Simulation summary

Formula & Theory & Remark & Schottky barrier height for electrons [eV] & Schottky barrier height for holes [eV] \\
\hline
orthorhombic OsP₂(101) with a cubic RuAl(100) overlayer & r²SCAN+rVV10 with HSE06 band edges & this method failed a lab check: a barrier's change between two metals on one substrate & 0.587 & 0.790 \\
hexagonal Ba₄Ta₂O₉(0001) with a γ′-Cu₃Al(021) overlayer & r²SCAN+rVV10 with HSE06 band edges & this method failed a lab check: a barrier's change between two metals on one substrate & 4.76 & 0.838 \\
ZnTe(001) covered by PtGa₂ & r²SCAN with HSE06 band edges & this method failed a lab check: a barrier's change between two contacts on one III–V crystal; this method failed a lab check: a barrier's change between two nitrides or other such compounds on Si or Ge & 1.28 & 0.680 \\
P63/mmc Ru2B3(10-10) on P-4m2 InGaSb2(100) [zincblende (110)] & r²SCAN+rVV10 with HSE06 band edges & this method failed a lab check: a barrier's change between two metals on one substrate & -0.222 & 0.334 \\